Simulation summary

According to PBE, O_N in Hf3AlN (Cmcm, #63) (1 in 6) has a DOS within ~0.4 eV of E_F of 0.475 states/eV per atom.

At the HSE06 level, the (11-20) surface of HgCdSeTe (R3m, #160) (9.1 Å film) shows an E_vac − E_VBM of 5.80 eV.

According to WC, the (0001) surface of In2S3 (R-3c) (11.6 Å film) has an E_vac − E_VBM of 6.72 eV.

According to PBE, Tl3SbS4 (I-43m, #217) (remark: doubtful) has a conduction-band effective mass of 0.45 m0.

According to PBE, ZrRuN2 (R-3m, #166) has a cell length a of 3.311 Å, a c of 13.44 Å, a theoretical density of 8.601 g cm⁻³, a nearest-neighbor distance averaged over all atoms of 2.196 Å and a min. internuclear distance of 2.175 Å.

At the PBEsol level, the (010) surface of α-lithium metaborate (4.4 Å film) shows an E_vac − E_VBM of 7.46 eV.

According to revTPSS, the (110) surface of YSc2In2N5 (I4mm, #107) (9.4 Å film) (remark: doubtful: it includes the strain energy of another functional's geometry) has a surface energy of 1.01 J/m2.

At the PBE level, Al3InAsSb3 (R3m) (remark: doubtful: it includes the strain energy of another functional's geometry) shows an E_form of -0.19 eV per atom.